## non-crystalline In-Ga oxide of metal composition In:Ga = 2:1, In atom (bonded to 6 O at 2.11 to 2.39 Å), defect-free, quenched sample 5
HSE06 on r2SCAN geometries results
remark: such values missed their lab check, which had only other elements; a learned potential made the glass
¹¹⁵In nuclear quadrupole coupling constant (C_Q): -167 MHz